DFT results

ScRuCoP2 (space group I-4m2), (100)-oriented surface, 5.7 Å thick film by DFT (r2SCAN) => N(E) within ~0.2 eV of E_F 0.686 states/eV per atom
Ge2Si2C (space group Imm2) by r²SCAN+rVV10 => N(E) within ~0.2 eV of E_F 0.071 states/eV per atom